{"formula": "rhombohedral AlZnSr₂", "sg": "R3m", "xc": "r2SCAN+rVV10", "field gradient Vzz (Zn) [×10²¹ V/m²]": 7.30, "field gradient's asymmetry (Zn)": 0.00, "quadrupole coupling size (Zn) [MHz]": 21.5, "highest NQR line (Zn) [MHz]": 6.46, "field gradient Vzz (Al) [×10²¹ V/m²]": 1.84, "field gradient's asymmetry (Al)": 0.00}